* La1 Li5 Si4 (P4/m): r²SCAN+D3(BJ) (remark: doubtful: it includes the strain energy of another functional's geometry) energy of mixing from La3Si2 and Li3Si2 in the P4/mbm structure 123.9 meV/atom